DFT results

r2SCAN+SOC gives Sn(Al)⁰ (4-fold site) in Sn₂Al₂Ba (P4/nmm, tetragonal) (30-atom cell, from the pure elements) (remark: doubtful: it includes the strain energy of another functional's geometry) a defect formation energy of 0.07 eV.